DFT results

crystal & space group & case & functional & result \\
\hline
tetragonal Pd$_{9}$AlSn$_{2}$ intermetallic & P4/mmm & - & MACE-MPA-0 (machine-learned potential) & shear modulus (Hill average) 55.98 GPa; Young's modulus (Hill average) 149.1 GPa; elastic constant C11 198.2 GPa; elastic constant C12 122.1 GPa; elastic constant C13 121.7 GPa; elastic constant C33 197.7 GPa \\
orthorhombic manganese iron germanide Mn$_{2}$FeGe$_{3}$ & Cmmm & - & PET-OMat-S (machine-learned potential) & shear modulus (Hill average) 87.70 GPa; Young's modulus (Hill average) 216.1 GPa; Poisson's ratio (Hill average) 0.232; longitudinal speed of sound in a polycrystal 5.933 km/s; transverse speed of sound in a polycrystal 3.505 km/s; elastic Debye temperature 470.1 K \\
Li2CaGe & Fm-3m & - & PET-OMAD-S (machine-learned potential) & shear modulus (Hill average) 23.08 GPa; Young's modulus (Hill average) 57.93 GPa; elastic constant C11 61.56 GPa; elastic constant C12 28.36 GPa; elastic constant C44 28.78 GPa; Poisson's ratio (Hill average) 0.255 \\
Pt5Pd7 & Cm & - & EAM (force field) & shear modulus (Hill average) 62.52 GPa; Young's modulus (Hill average) 173.3 GPa; Poisson's ratio (Hill average) 0.386; longitudinal speed of sound in a polycrystal 4.565 km/s; transverse speed of sound in a polycrystal 1.966 km/s; elastic Debye temperature 269.9 K \\
trigonal Al$_{3}$B$_{3}$As$_{4}$Sb$_{2}$ & P3m1 & - & MACE-MPA-0 (machine-learned potential) & shear modulus (Hill average) 28.27 GPa; Young's modulus (Hill average) 75.13 GPa; elastic constant C11 100.9 GPa; elastic constant C12 47.79 GPa; elastic constant C13 54.60 GPa; elastic constant C33 158.8 GPa \\
Fe2Al3Ga & C2 & on the lattice of Ru2Al3Ga & DFT (PBEsol) & shear modulus (Hill average) 67.95 GPa; Young's modulus (Hill average) 168.6 GPa; Poisson's ratio (Hill average) 0.241; longitudinal speed of sound in a polycrystal 6.149 km/s; transverse speed of sound in a polycrystal 3.592 km/s; elastic Debye temperature 494.6 K \\
rhombohedral chromium silver selenide Cr$_{6}$AgSe$_{8}$ & R$\bar{3}$ & - & SevenNet-l3i5 (machine-learned potential) & shear modulus (Hill average) 19.26 GPa; Young's modulus (Hill average) 52.00 GPa; elastic constant C11 71.27 GPa; elastic constant C12 36.08 GPa; elastic constant C13 45.14 GPa; elastic constant C33 167.8 GPa \\
hexagonal Cu$_{6}$BiSn intermetallic & P$\bar{6}$m2 & - & SevenNet-l3i5 (machine-learned potential) & shear modulus (Hill average) 11.14 GPa; Young's modulus (Hill average) 32.06 GPa; elastic constant C11 85.45 GPa; elastic constant C12 81.30 GPa; elastic constant C13 82.50 GPa; elastic constant C33 160.8 GPa \\
orthorhombic Sr$_{2}$Ni$_{2}$Al intermetallic & Immm & - & MACE-MPA-0 (machine-learned potential) & shear modulus (Hill average) 21.59 GPa; Young's modulus (Hill average) 52.80 GPa; Poisson's ratio (Hill average) 0.223; longitudinal speed of sound in a polycrystal 3.654 km/s; transverse speed of sound in a polycrystal 2.182 km/s; elastic Debye temperature 251.3 K \\
rhombohedral GePb$_{6}$C$_{6}$Sn & R3m & - & SevenNet-0 (machine-learned potential) & shear modulus (Hill average) 15.28 GPa; Young's modulus (Hill average) 43.21 GPa; elastic constant C11 123.8 GPa; elastic constant C12 68.34 GPa; elastic constant C13 60.31 GPa; elastic constant C33 130.9 GPa \\
hexagonal RuAl$_{3}$ intermetallic & P6$_{3}$/mmc & - & SevenNet-l3i5 (machine-learned potential) & shear modulus (Hill average) 22.35 GPa; Young's modulus (Hill average) 63.50 GPa; elastic constant C11 193.4 GPa; elastic constant C12 160.3 GPa; elastic constant C13 83.32 GPa; elastic constant C33 178.7 GPa \\
monoclinic lead tin cadmium sulfide PbSn$_{2}$CdS$_{4}$ & P2/m & - & PET-OMAD-S (machine-learned potential) & shear modulus (Hill average) 23.00 GPa; Young's modulus (Hill average) 61.33 GPa; Poisson's ratio (Hill average) 0.333; longitudinal speed of sound in a polycrystal 3.868 km/s; transverse speed of sound in a polycrystal 1.935 km/s; elastic Debye temperature 226.7 K \\